Within DFT-r2SCAN, monoclinic TlAuTe2 (P2/m, #10) is found to have a magnetization M of 0.00 Bohr magnetons per atom.